{"compound": "thallium lead sulfide (Tl2Pb2S3)", "space_group": "C2/m", "system": "-2% isotropic strain within the (001) plane", "method": "r2SCAN+rVV10+SOC", "average volume per atom [A^3/atom]": 26.9}
{"compound": "strontium cadmium antimonide (Sr2CdSb2)", "space_group": "Cmc21", "method": "PBEsol", "average volume per atom [A^3/atom]": 32.6}
{"compound": "Cd3SeSnTe3", "space_group": "P4/mmm", "method": "PET-OMAD-S (machine-learned potential)", "average volume per atom [A^3/atom]": 26.8}
{"compound": "AlAs3In3P", "space_group": "Cm", "method": "PET-OMat-S (machine-learned potential)", "average volume per atom [A^3/atom]": 27.2}
{"compound": "copper lead telluride (Cu2PbTe3)", "space_group": "Cm", "method": "PET-OMat-S (machine-learned potential)", "average volume per atom [A^3/atom]": 30.3}
{"compound": "Cd2Se2SnTe", "space_group": "C2/m", "method": "HSE06", "average volume per atom [A^3/atom]": 26.1}
{"compound": "CCsN", "space_group": "Pmmn", "method": "revPBE0", "average volume per atom [A^3/atom]": 33.7}
{"compound": "SrAg2Zn intermetallic", "space_group": "R-3m", "method": "LAK", "average volume per atom [A^3/atom]": 26.0}
{"compound": "strontium lead telluride (SrPb5Te6)", "space_group": "C2/m", "system": "external pressure of 1.5 GPa", "method": "HSE06", "average volume per atom [A^3/atom]": 34.0}
{"compound": "magnesium mercury zinc sulfide (MgHg2Zn2S5)", "space_group": "I-4m2", "method": "PBEsol", "average volume per atom [A^3/atom]": 22.2}
{"compound": "Cd6SeS3Te2", "space_group": "C2", "method": "BEEF-vdW", "average volume per atom [A^3/atom]": 30.6}
{"compound": "LiLuPtSn intermetallic", "space_group": "F-43m", "method": "MACE-MPA-0 (machine-learned potential)", "average volume per atom [A^3/atom]": 18.2}
{"compound": "cadmium mercury zinc telluride (Cd2HgZnTe4)", "space_group": "P3m1", "method": "r2SCAN", "average volume per atom [A^3/atom]": 33.6}
{"compound": "NaBiSe2", "space_group": "R-3m", "method": "r2SCAN", "average volume per atom [A^3/atom]": 26.8}
{"compound": "LuMo5 intermetallic", "space_group": "P4/mmm", "system": "under uniaxial strain of -1% in the [100] direction", "method": "PBEsol", "average volume per atom [A^3/atom]": 16.5}
{"compound": "CoPdAg2In intermetallic", "space_group": "P3m1", "system": "+2.4% isotropic strain within the (0001) plane", "method": "r2SCAN+rVV10", "average volume per atom [A^3/atom]": 18.4}